Calculated properties

crystal & space group & case & functional & remark & result \\
\hline
low-density a-InGaZnO$_4$ (ρ = 5.53 g/cm³) & - & Ga atom (bonded to 4 O; 3.93 Å from the defect) at interstitial H (charge +1; as a hydroxyl; nearest metals Zn at 2.4 Å, Ga at 2.6 Å, Ga at 2.6 Å, In at 3.1 Å and Zn at 3.2 Å) & HSE06 on r2SCAN geometries & such values missed their lab check; a learned potential made the glass & quadrupole coupling C_Q of ⁷¹Ga -16.6 MHz \\
shorted metal-ferroelectric-metal structure of Pca2_1 HfO$_2$(001) with Au(111) as top and bottom electrodes & - & thickness 8 cation planes, fcc-Au strained in plane to the ferroelectric, atomically sharp interfaces, monodomain, polarization with respect to the cubic fluorite phase & LDA on r2SCAN+rVV10 geometries & the same calculation in HSE06 missed its lab check; an electrode reconstructed & electron barrier (interface that the polarization points away from) 2.75 eV; electron barrier (interface that the polarization points toward) 2.72 eV; hole barrier (interface that the polarization points away from) 1.60 eV; hole barrier (interface that the polarization points toward) 1.63 eV \\
rhombohedral Sb$_2$Te$_3$ & - & carbon atom occupying a tellurium lattice site (C$_\text{Te}$), 6c site, 3 Sb neighbors, mean distance 3.00 Å, chemical potentials giving the lowest formation energy: Δμ(C) = 0 eV, Δμ(Te) = -0.22 eV (elemental references) & r2SCAN+rVV10 with HSE06 band edges & an unsure finite-size correction; not checked against measurements & formation energy with Fermi level at valence band top (charge -2) 3.85 eV; formation energy with Fermi level in mid gap 3.42 eV \\
W(110) with 5.3 Cl per nm² on its terrace & - & etch step *WCl5 + *Cl → WCl6(g) (the W is an adatom, and takes Cl from the terrace), 1.13 nm² cell & transition-state theory on RPBE//r2SCAN+rVV10 & not checked against measurements; a higher saddle may lie on the way; the products lie above the transition state & log10 of the rate constant of crossing the barrier in s⁻¹ (from the start of the path, 25 °C) -26.1; log10 of the rate constant of crossing the barrier in s⁻¹ (from the start of the path, 250 °C) -9.2; log10 of the rate constant of crossing the barrier in s⁻¹ (from the start of the path, 600 °C) -0.2 \\
isolated Ne⁰–Ag⁰ atom pair & - & lowest electronic state found, relative to the separated-atom limit & scalar-relativistic PBE0 & not checked against measurements & interaction energy (1.8 Å apart) 2.484 eV; interaction energy (2 Å apart) 1.164 eV; interaction energy (2.2 Å apart) 0.573 eV; interaction energy (2.4 Å apart) 0.292 eV; interaction energy (2.6 Å apart) 0.151 eV; interaction energy (2.8 Å apart) 0.078 eV \\
a-InGaZnO (In:Ga:Zn = 2:1:2) & - & In atom (bonded to 5 O and 1 H; to 5 O without the defect; 2.11 Å from the defect) at an O vacancy holding one H (charge -1; as H on metal; the missing O was bonded to 3 In and 1 Ga; nearest metals Ga at 1.6 Å, In at 2.2 Å, In at 2.4 Å, In at 2.5 Å and Ga at 3.4 Å) & DFT (r2SCAN) & not checked against measurements; a learned potential made the glass; it may ionize in a larger cell; metals trap two of the electrons, and in HSE06 such forms are almost never as stable as charge +1; includes a lasting rearrangement of the glass; without the cell's charged background, about 0.2 eV higher per unit of positive charge; with the core hole its sign may differ & initial-state In 1s binding-energy shift (relative to its element's mean in the defect-free film) -0.28 eV; initial-state In 1s binding-energy shift (relative to the same atom without the defect) -0.28 eV \\
supported Cu_4 cluster on hydroxylated α-Al$_2$O$_3$(0001) at a bridging-OH density of 15.3 nm⁻² & - & lowest total energy among the structures sampled, no cluster-surface reaction & rev-vdW-DF2 & the same calculation in r2SCAN+rVV10 missed its lab check & binding energy per atom against isolated adatoms (positive if bound) 1.17 eV; energy to detach one atom as an isolated adatom 1.89 eV; energy per atom relative to the bulk metal 1.59 eV; binding energy per atom against free atoms (positive if bound) 2.01 eV; energy to split into adsorbed clusters of 2 and 2 atoms 0.92 eV \\
the reaction SiFI* → SiF* + I* on Ni/Si-terminated NiSi(111) & - & - & rev-vdW-DF2 & the saddle has no imaginary mode on a rigid slab; the surface itself rearranges; the saddle is mainly another motion than the bond's breaking & Si-I distance in the transition state (breaking bond) 3.93 Å; net Bader charge on the adsorbate in the transition state -0.28 e; zero-point correction to the forward barrier 0.00 eV \\
conversion of [As(OH)$_3$] to [As(C$_2$O$_4$)(OH)(H$_2$O)] in water with uptake of C$_2$H$_2$O$_4$ and release of H$_2$O & - & ligand, in any protonation state: oxalate & r2SCAN-D4/SMD//B3LYP-D4 with 12 explicit outer waters & not checked against measurements, and ωB97M-V/SMD's mean absolute error on binding constants is 1.8 log units; a structure keeps a stray imaginary mode & log10 of the equilibrium constant at 25 °C -4.5 \\
β-Si$_3$N$_4$ & P6$_3$/m & manganese atom occupying a silicon lattice site (Mn$_\text{Si}$), charge -2, spin 5/2, about Cs symmetry, nucleus: Si with 4 N at 1.65 to 1.76 Å, 3.04 Å from the atom with the most spin, mean of 2 alike & hybrid DFT (HSE06) & the isotropic part lacks core polarization & principal ²⁹Si hyperfine value (smallest in size) -3.80 MHz; principal ²⁹Si hyperfine value (middle in size) -4.11 MHz; principal ²⁹Si hyperfine value (largest in size) -5.57 MHz \\
Cl-covered Ge(001)-2×1 & - & reaction SiH4(g) + Cl* → H* + SiH3Cl(g) (exchange with a surface group; the two bonds swap partners) at a surface Ge atom, 2.56 nm² cell & transition-state theory on ωB97M-V//r2SCAN+rVV10 with a CCSD(T) cluster correction & not checked against measurements & log10 of the rate of crossing the barrier in s⁻¹ (from the gas at 1 Torr, per free site, 300 °C) -7.9; log10 of the rate of crossing the barrier in s⁻¹ (from the gas at 1 Torr, per free site, 400 °C) -6.3; log10 of the rate of crossing the barrier in s⁻¹ (from the gas at 1 Torr, per free site, 500 °C) -5.0 \\
HCl on the (111) face of fluorinated bixbyite In$_2$O$_3$ with 3.4 bridging F/nm² & - & associative (non-dissociative) adsorption at 0.56 nm⁻² & ωB97M-V//r2SCAN+rVV10 & not checked against measurements; at best metastable, as a reacted form is lower in r2SCAN+rVV10 & adsorption energy (negative if bound) -0.23 eV \\
a-InGaZnO (In:Ga:Zn = 5:1:6) & - & 11 non-hydroxyl O atoms (those within 4 Å of the defect) at interstitial H (charge -1; as a hydroxyl; nearest metals In at 2.6 Å, In at 2.7 Å, In at 2.7 Å, Zn at 2.8 Å and Ga at 2.9 Å) & DFT (r2SCAN) & not checked against measurements; a learned potential made the glass; metals trap two of the electrons, and in HSE06 such forms are almost never as stable as charge +1; includes a lasting rearrangement of the glass; without the cell's charged background, about 0.2 eV higher per unit of positive charge & mean initial-state O 1s binding-energy shift (relative to the same atoms without the defect) 0.08 eV \\
a-SiO$_2$ surface at a coverage of 4.1 OH/nm² & - & cell's unreacted O-H bonds (2, held in place) around the step O-H* + O-Hf(C5H5)(NMe2)2* → (O)2Hf(C5H5)(NMe2)* + HNMe2 (earlier: HfCp(NMe2)3 binds at O-H and loses NMe2 as HNMe2), 1.5 nm² per periodic cell & PBEsol Born charges & not checked against measurements; one small patch, and a learned potential made the glass; the product may have lower forms; rough, from few k-points & summed infrared intensity of their stretches (after the step, field normal to the surface) 30 km/mol \\
CH2CHC adsorbed on Mo(110) & - & - & rev-vdW-DF2 & this method missed its lab check & formation energy (against CH4(g) and H2(g)) 1.90 eV \\
a-HfO$_2$/a-SiO$_2$ capacitor with TiN(001) top and bottom electrodes and an extra 1.7 O atoms per nm² & - & O atom (bonded to 3 Hf at 2.05 to 2.25 Å; 2.9 Å from the defect's centre; 4.3 Å into the amorphous HfO2 from the electrode's outer plane) at interstitial O (2.0 Å into the amorphous HfO2 from the electrode's outer plane) in a stack & LAK ΔSCF on r2SCAN geometries & atoms' shifts narrowly missed their lab check; one small model of the interface; includes a wider rearrangement of the stack; atoms move off their sites; the oxide's binding energies are probably too high & core-level O 1s binding energy (from the Fermi level, calibrated to one measured line) 531.12 eV \\
W_2/(2×2)-O/Ru(0001) (θ_O = 0.25 ML, O at hcp sites) & - & putative global minimum, including any reaction with the surface & r2SCAN+rVV10 & it reacts with the surface, and a lower structure may well be missing; the slab's magnetism may be an artefact & shortest W-W distance within the cluster 3.10 Å; shortest distance to a surface O atom 1.78 Å; net Bader charge on the cluster 3.25 e; net Hirshfeld spin moment on the cluster 0.0 μB; adhesion energy against the free cluster frozen in this shape (positive if bound) 15.61 eV \\
NEt3 adsorbed on hydroxylated anatase TiO2(001), with 4.7 terminal OH per nm² & - & associative (non-dissociative) adsorption at 0.78 nm⁻² & RPBE-D3//r2SCAN+rVV10 & not checked against measurements; the real surface's reconstruction is left out; at best metastable, as a reacted form is lower in r2SCAN+rVV10 & adsorption energy (negative if bound) -0.92 eV \\
ZnO (zinc oxide) & P6$_3$mc & Cu replacing Zn at the I$_1$ fault, (0001) plane,, net charge -1 e & DFT (r2SCAN) & the charge may not stay on the guest & magnetic moment of Cu (on the site nearest the fault plane) 0.29 μB; magnetic moment of Cu (far from the fault) 0.32 μB \\
fcc Rh(100) under a thin melt-quenched SiC layer & - & layer of 43 atoms per nm², mean of 2 samples, 116 Å² surface cell & PBEsol + Boltzmann transport & the same calculation in r2SCAN missed its lab check; a learned potential made the layer & diffuseness 1 - p of electron scattering (share of drift momentum lost, 0 if specular) 0.613; added resistivity times thickness per surface of a thick film 4.11 μΩ cm nm \\
Ti at the grain boundary of a Σ3 (112)[1-10] symmetric tilt bicrystal of fcc Cu & - & Cu-site substitution, solute areal density 1.6 nm⁻² & r2SCAN + Landauer transport & this method missed its lab check on pure metals' clean boundaries; may not be converged & specific resistance added to the clean boundary's 0.287 fΩ m²; specific resistance 0.392 fΩ m²; mean electron reflection probability 30.6 %; Landauer conductance per area 0.7816 ×10¹⁵ S/m² \\
NH$_2$⁻ formation from BH$_2$(NH$_2$) by gas-phase DEA with loss of neutral BH$_2$ & - & - & ωB97M-V//ωB97X-D3(BJ) & not checked against measurements & thermochemical threshold energy at 0 K 5.44 eV \\
wz-AlN:Sr,Hf with 4.17% Sr and 4.17% Hf as percentages of all cation sites & - & stress-free, Al$_{44}$Sr$_2$Hf$_2$N$_{48}$ SQS supercell, one configuration, monodomain & DFT (PBEsol) & not checked against measurements & piezoelectric constant e33 1.77 C/m²; piezoelectric constant e31 -0.62 C/m²; piezoelectric constant e15 -0.37 C/m²; piezoelectric constant e31,f of a clamped film -1.28 C/m² \\
formation of W(NH$_2$NH)(OH)F$_4$ from WOF$_4$ and N$_2$H$_4$ via gas-phase addition & - & - & PBE0-D3(BJ)//ωB97X-D3(BJ) & not checked against measurements & reaction enthalpy at 298 K -39.2 kJ/mol \\